r2SCAN-D4//ωB97X-D3(BJ) predicts that the gas-phase dissociative ionization e⁻ + ScCl2(SMe) → ScCl2 + SMe⁺ + 2 e⁻ (remark: not checked against measurements) has a thermochemical onset at 0 K of 12.84 eV.